HfZrO4 (Pc), interstitial N, net spin 0 μB at charge +5 and 1 μB at charge +4, in a metastable form at charge +4
functional: HSE06 hybrid DFT
remark: one charge is never the lowest (negative U); an unsure charge correction; a lower structure may be missing
ΔQ (+5/+4): 6.04 amu^½ Å
maximum atomic displacement between charge states +5 and +4: 0.72 Å

4H-SiC (P63mc), interstitial Ru, net spin 1 μB at charge -1 and 0 μB at charge -2
functional: HSE06 hybrid DFT
remark: the carrier changes its orbital on the way; such barriers missed their lab check, and real ones can be far lower
classical electron-capture energy barrier from the crossing of the configuration-coordinate curves, initial charge -1: 0.01 eV
Marcus barrier for conduction-band electron capture by the -1 charge state: 0.01 eV
activation barrier for capture of a hole at charge -2, Marcus model: 1.67 eV